DFT results

With rev-vdW-DF2, we obtain for Pb substituting for Si (next to 4 Mn and 1 Si) in MnFeSi4 [P4/mmm] (1 in 36) a mean density of states in a window of roughly ±0.4 eV centred on EF of 0.514 states/eV per atom, a spin polarisation near the Fermi level of -8.64 % and a largest local magnetic moment (spin contribution) of 0.692 Bohr magnetons.
With r2SCAN meta-GGA, we obtain for Cl replacing Se (site 4 of 4) in Pt₃TeSSe₄ [P3m1] (1 in 16) a mean density of states in a window of roughly ±0.4 eV centred on EF of 0.265 states/eV per atom.
Calculations on Mn replacing Fe in iron monoboride [Cmcm] (1 in 12) with DFT-LDA yield a mean density of states in a window of roughly ±0.4 eV centred on EF of 0.809 states/eV per atom, a spin polarisation near the Fermi level of -45.79 %, a net magnetic moment of the simulation cell (spin only) of 13.02 Bohr magnetons and a largest local magnetic moment (spin contribution) of 1.635 Bohr magnetons.
With optB86b-vdW, we obtain for I substituting for Se (next to 3 Nb) in NbMo3S4Se4 [P-6m2] (1 in 16) a mean density of states in a window of roughly ±0.4 eV centred on EF of 0.198 states/eV per atom.
Calculations on KLa₂MnO₅ [Immm] with optB86b-vdW yield a mean density of states in a window of roughly ±0.4 eV centred on EF of 0.186 states/eV per atom, a spin polarisation near the Fermi level of 88.11 % and a largest local magnetic moment (spin contribution) of 3.589 Bohr magnetons.
Calculations on Na replacing Nb in NbPt₂ [Immm] (1 in 9) with r2SCAN meta-GGA yield a mean density of states in a window of roughly ±0.4 eV centred on EF of 0.559 states/eV per atom.
Calculations on a neutral Pd-site vacancy (site 1 of 3) in Ba₂Pd₄AuSb₃ [P-4m2] (30-atom cell) with DFT (PBEsol) yield a mean density of states in a window of roughly ±0.4 eV centred on EF of 0.511 states/eV per atom.
With DFT (PBEsol), we obtain for neutral B on the Si site in Ni₆BSi₂ [P31m] (27-atom cell) a mean density of states in a window of roughly ±0.4 eV centred on EF of 0.534 states/eV per atom.